gaseous dimethylsilane (SiH2Me2), Si atom (bonded to 2 H and 2 C), isolated molecular species
functional: r2SCAN ΔSCF on r2SCAN+rVV10 geometries
Si 2p3/2 BE (vs. E_vac, one-point calibration to experiment): 106.28 eV
Si 2p3/2 binding energy shift relative to Si bonded to 4 H in gas-phase SiH4: -0.82 eV
initial-state contribution to the Si 2p3/2 core-level shift relative to Si bonded to 4 H in gas-phase SiH4: -0.46 eV
screening term in ΔE_B(Si 2p3/2) relative to Si bound to 4 H in SiH4(g): -0.36 eV

a-SiO2 (4.1 OH/nm²), Si atom (in C4H12NSi; bonded to N and 2 C, and to O of the surface) of the adsorbed product of the step O-H* + SiMe2(NMe2)2 → O-SiMe2(NMe2)* + HNMe2, 0.69 nm⁻² coverage
functional: PBEsol ΔSCF on r2SCAN+rVV10 geometries
remark: its lab check passed, but had no case like this; one small patch, and a learned potential made the glass; the surface is metastable, as it has a lower form; the product may have lower forms
E_B(Si 2p3/2) (adsorbate-free surface E_vac = 0, calibrated to one experimental line): 107.06 eV
Si 2p3/2 BE shift from the substrate signal: -1.53 eV

bare CoSi2(111) slab whose topmost trilayer is Si–Co–Si, Si atom (bonded to 2 F, and to Co and Si of the surface) of intact adsorbed SiF2, 0.91 nm⁻² coverage
functional: r2SCAN ΔSCF on r2SCAN+rVV10 geometries
remark: its lab check passed, but had no case like this
silicon 2p3/2 electron binding energy below the Fermi level after calibration against a single experimental peak: 101.12 eV
Si 2p3/2 BE shift from the substrate signal: 1.73 eV
ΔBE_initial(Si 2p3/2) vs. substrate peak: 1.19 eV
relaxation contribution to the Si 2p3/2 chemical shift with respect to the substrate peak: 0.54 eV

bare NiSi(010), in the setting Pnma, whose b is the shortest axis, surface Si atom (bonded to H, 4 Ni and Si; 0.1 Å above the adsorbate-free surface's top heavy atom; one of 2 alike) beside reacted Si2H6 (split into H4Si2 (on Ni) and 2 × H (on Si)), coverage 0.89 per nm²
functional: RPBE ΔSCF on r2SCAN+rVV10 geometries
remark: its lab check passed, but had no case like this; the thin slab distorts; the surface is metastable, as it has a lower form; other products may be lower
silicon 2p3/2 electron binding energy below the Fermi level after calibration against a single experimental peak: 99.29 eV
Si 2p3/2 BE shift from the substrate signal: -0.39 eV

bare Si(100), with buckled dimers (p(2×2)), surface Si atom (bonded to 3 Si, and to S of the adsorbate; 0.5 Å below the adsorbate-free surface's top heavy atom) beside intact adsorbed EtSH, coverage 0.85 per nm²
functional: HSE06 ΔSCF on r2SCAN+rVV10 geometries
remark: its lab check passed, but had no case like this; at best metastable, as a reacted form is lower
E_B(Si 2p3/2) (adsorbate-free surface E_vac = 0, calibrated to one experimental line): 104.95 eV
Si 2p3/2 BE shift from the substrate signal: 0.66 eV

TiN(111), with a full layer of O in the places of the next N, and H on one O in three, Si atom (in C7H18NSi, which has no bond to the surface; bonded to N and 3 C) of reacted trimethyl(pyrrolidino)silane (turned into C7H18NSi (with H from the slab, with no bond to the surface)), coverage 1.08 per nm²
functional: r2SCAN ΔSCF on r2SCAN+rVV10 geometries
remark: its lab check passed, but had no case like this; an idealized termination; other products may be lower; the hole is probably overscreened in this small cell; a charge-transfer final state, so the main line may lie higher
silicon 2p3/2 electron binding energy below the Fermi level after calibration against a single experimental peak: 103.01 eV

non-crystalline Si3N4 functionalized with NH2 at 4.3 groups/nm² and NH at 4.3 groups/nm², surface Si atom (bonded to 3 N, and to O of the adsorbate; 2.4 Å below the adsorbate-free surface's top heavy atom) beside reacted CO2 (turned into CH2NO2 (with NH2 from the slab, on Si)), 0.86 nm⁻² coverage
functional: r2SCAN ΔSCF on r2SCAN+rVV10 geometries
remark: its lab check passed, but had no case like this; one small patch, and a learned potential made the glass; the surface is metastable, as it has a lower form; other products may be lower
E_B(Si 2p3/2) (adsorbate-free surface E_vac = 0, calibrated to one experimental line): 105.59 eV
Si 2p3/2 BE shift from the substrate signal: 0.35 eV
ΔBE_initial(Si 2p3/2) vs. substrate peak: 0.12 eV
relaxation contribution to the Si 2p3/2 chemical shift with respect to the substrate peak: 0.23 eV

bare (111)-oriented copper surface, Si atom (bonded to O and 3 C) of intact adsorbed SiMe3(OMe), 1.14 nm⁻² coverage
functional: PBEsol ΔSCF on r2SCAN+rVV10 geometries
remark: its lab check passed, but had no case like this; the hole is probably overscreened in this small cell
silicon 2p3/2 electron binding energy below the Fermi level after calibration against a single experimental peak: 101.07 eV